Calculated properties

Formula, Case, Functional, Remark, Result
gaseous Cu(nacnac)(C2H4), "name: (N,N'-dimethyl-2,4-pentanediiminato)(ethylene)copper", G0W0@ωB97X-D3(BJ)//ωB97X-D3(BJ), not checked against measurements, "binding energy of occupied level 25 (counted from the highest, with levels of like energy grouped) 18.0 eV; binding energy of occupied level 26 (counted from the highest, with levels of like energy grouped) 19.6 eV; binding energy of occupied level 27 (counted from the highest, with levels of like energy grouped) 20.8 eV; binding energy of occupied level 28 (counted from the highest, with levels of like energy grouped) 21.8 eV; binding energy of occupied level 29 (counted from the highest, with levels of like energy grouped) 22.3 eV; binding energy of occupied level 30 (counted from the highest, with levels of like energy grouped) 23.3 eV"
gaseous Ir(Me-amd)2, "name: bis(N,N'-dimethylacetamidinato)iridium", G0W0@ωB97X-D3(BJ)//ωB97X-D3(BJ), not checked against measurements, "binding energy of occupied level 25 (counted from the highest, with levels of like energy grouped) 16.1 eV; binding energy of occupied level 26 (counted from the highest, with levels of like energy grouped) 16.2 eV; binding energy of occupied level 27 (counted from the highest, with levels of like energy grouped) 17.1 eV; binding energy of occupied level 28 (counted from the highest, with levels of like energy grouped) 20.8 eV; binding energy of occupied level 29 (counted from the highest, with levels of like energy grouped) 22.8 eV; binding energy of occupied level 30 (counted from the highest, with levels of like energy grouped) 23.6 eV"
gaseous Sn(tBu)(NMe2)2, name: (tert-butyl)bis(dimethylamido)tin, G0W0@ωB97X-D3(BJ)//ωB97X-D3(BJ), not checked against measurements, "binding energy of occupied level 25 (counted from the highest, with levels of like energy grouped) 25.1 eV; binding energy of occupied level 26 (counted from the highest, with levels of like energy grouped) 26.9 eV"
gaseous GeCl4(py), name: tetrachloro(pyridine)germanium, G0W0@ωB97X-D3(BJ)//ωB97X-D3(BJ), not checked against measurements, "binding energy of occupied level 25 (counted from the highest, with levels of like energy grouped) 26.1 eV; binding energy of occupied level 26 (counted from the highest, with levels of like energy grouped) 30.1 eV"
gaseous Ir(dmae)2, name: bis(2-dimethylaminoethoxo)iridium, G0W0@ωB97X-D3(BJ)//ωB97X-D3(BJ), not checked against measurements, "binding energy of occupied level 25 (counted from the highest, with levels of like energy grouped) 20.9 eV; binding energy of occupied level 26 (counted from the highest, with levels of like energy grouped) 23.1 eV; binding energy of occupied level 27 (counted from the highest, with levels of like energy grouped) 23.5 eV; binding energy of occupied level 28 (counted from the highest, with levels of like energy grouped) 28.6 eV; binding energy of occupied level 29 (counted from the highest, with levels of like energy grouped) 29.3 eV; binding energy of occupied level 30 (counted from the highest, with levels of like energy grouped) 29.5 eV"
gaseous WOCl4(thf), name: tetrachlorooxo(tetrahydrofuran)tungsten, G0W0@ωB97X-D3(BJ)//ωB97X-D3(BJ), not checked against measurements, "binding energy of occupied level 25 (counted from the highest, with levels of like energy grouped) 25.2 eV; binding energy of occupied level 26 (counted from the highest, with levels of like energy grouped) 25.8 eV; binding energy of occupied level 27 (counted from the highest, with levels of like energy grouped) 29.1 eV; binding energy of occupied level 28 (counted from the highest, with levels of like energy grouped) 32.9 eV"
gaseous Rh(MeCp)2, name: bis(methylcyclopentadienyl)rhodium, G0W0@ωB97X-D3(BJ)//ωB97X-D3(BJ), not checked against measurements, "binding energy of occupied level 25 (counted from the highest, with levels of like energy grouped) 21.1 eV; binding energy of occupied level 26 (counted from the highest, with levels of like energy grouped) 22.3 eV; binding energy of occupied level 27 (counted from the highest, with levels of like energy grouped) 23.7 eV; binding energy of occupied level 28 (counted from the highest, with levels of like energy grouped) 26.7 eV"
gaseous CoCl2Br, name: bromodichlorocobalt, G0W0@ωB97X-D3(BJ)//ωB97X-D3(BJ), not checked against measurements, "binding energy of occupied level 25 (counted from the highest, with levels of like energy grouped) 25.6 eV"
gaseous TaCl5(py), name: pentachloro(pyridine)tantalum, G0W0@ωB97X-D3(BJ)//ωB97X-D3(BJ), not checked against measurements, "binding energy of occupied level 25 (counted from the highest, with levels of like energy grouped) 30.4 eV"
gaseous Fe(OH)(Me-amd), "name: (N,N'-dimethylacetamidinato)(hydroxo)iron", G0W0@ωB97X-D3(BJ)//ωB97X-D3(BJ), not checked against measurements, "binding energy of occupied level 25 (counted from the highest, with levels of like energy grouped) 15.7 eV; binding energy of occupied level 26 (counted from the highest, with levels of like energy grouped) 15.8 eV; binding energy of occupied level 27 (counted from the highest, with levels of like energy grouped) 16.4 eV; binding energy of occupied level 28 (counted from the highest, with levels of like energy grouped) 16.4 eV; binding energy of occupied level 29 (counted from the highest, with levels of like energy grouped) 16.5 eV; binding energy of occupied level 30 (counted from the highest, with levels of like energy grouped) 17.4 eV"
gaseous MoO2Cl2(py), name: dichlorodioxo(pyridine)molybdenum, G0W0@ωB97X-D3(BJ)//ωB97X-D3(BJ), not checked against measurements, "binding energy of occupied level 25 (counted from the highest, with levels of like energy grouped) 26.4 eV; binding energy of occupied level 26 (counted from the highest, with levels of like energy grouped) 28.2 eV; binding energy of occupied level 27 (counted from the highest, with levels of like energy grouped) 30.4 eV"